Calculated properties

Calculations on a vacuum-separated ZrO₂ (100) slab containing 6 cation layers and constructed from the monoclinic structure (space group P21/c) (bare surfaces) with r2SCAN+rVV10 (remark: the same calculation in HSE06 missed its lab check; the k-mesh can miss a band edge) yield an IP (bulk VBM, average of both sides) of 7.78 eV.

With r2SCAN+rVV10, we obtain for a vacuum-separated Hf₀.₅Zr₀.₅O₂ (011) slab containing 8 cation layers and constructed from the monoclinic structure (space group P21/c) (alternating Hf/Zr layers, NH substituted for O at 3 site(s) per 38 Å² cell on each side) (remark: not checked against measurements; sensitive to the arrangement of H; the k-mesh can miss a band edge) a depth of the valence band maximum below the higher of the two surface vacuum levels of 5.36 eV, an E_vac − E_VBM at the surface with the lower E_vac of 5.34 eV, an electron affinity referenced to the higher of the slab's two vacuum levels of 1.60 eV, an electron affinity Eea of the termination with the lower vacuum energy of 1.58 eV and a calculated bandgap (counting any surface states) of 3.76 eV.

With one-shot HSE06 on r2SCAN+rVV10 orbitals and geometries, we obtain for C2/m β-Ga₂O₃ as a free-standing (2̄01) film of 8 cation layers (bare slab, Miller indices for a 12.2 × 3.0 × 5.8 Å cell) (remark: not checked against measurements; the k-mesh can miss a band edge) an average ionization potential of the two surfaces of 8.88 eV, an Eea averaged over the two sides of 4.89 eV and a calculated bandgap (counting any surface states) of 3.99 eV.

Calculations on a free-standing (100) film of 6 cation layers cut from polar orthorhombic (Pca21) HfO2 (polar axis c, with 2 × (O added as a peroxide) on each face per 25 Å² cell) with one-shot HSE06 on r2SCAN+rVV10 orbitals and geometries (remark: not checked against measurements; the k-mesh can miss a band edge) yield an average ionization potential of the two surfaces of 8.87 eV, an Eea averaged over the two sides of 3.66 eV and a calculated bandgap (counting any surface states) of 5.21 eV.

With one-shot HSE06 on r2SCAN+rVV10 orbitals and geometries, we obtain for a free-standing rock-salt (Fm-3m) MgO(100) slab with 8 cation layers ((2×2) cell, 2 HCl(ads)/35 Å² on each side) (remark: this method missed its lab check; sensitive to the arrangement of H; the k-mesh can miss a band edge) an E_vac − E_VBM(bulk) on the side with the higher vacuum level of 10.52 eV and an ionization energy from the bulk VBM at the surface with the lower vacuum level of 8.88 eV.

With one-shot HSE06 on r2SCAN+rVV10 orbitals and geometries, we obtain for a freestanding anatase (I41/amd) TiO₂ (001) slab with 2 cation layers (bare surfaces) (remark: this method missed its lab check; the k-mesh can miss a band edge) an IP (bulk VBM, average of both sides) of 7.34 eV.

With one-shot HSE06 on r2SCAN+rVV10 orbitals and geometries, we obtain for the 6-cation-layer free-standing (101̄0) slab of hexagonal wurtzite ZnO (P63mc) ((2×1) cell, 3 H₂O(ads)/34 Å² on each side) (remark: this method missed its lab check; some molecules are loosely bound and turn easily; sensitive to the arrangement of H; the k-mesh can miss a band edge) an IP (bulk VBM, average of both sides) of 7.20 eV.

Calculations on the 8-cation-layer CeO₂(110) slab (fluorite, Fm-3m) in vacuum (HF uptake: 2 per 42 Å² per face) with r2SCAN+rVV10 (remark: the same calculation in HSE06 missed its lab check; sensitive to the arrangement of H; the k-mesh can miss a band edge) yield an E_vac − E_VBM(bulk) on the side with the higher vacuum level of 8.69 eV and an ionization energy from the bulk VBM at the surface with the lower vacuum level of 6.80 eV.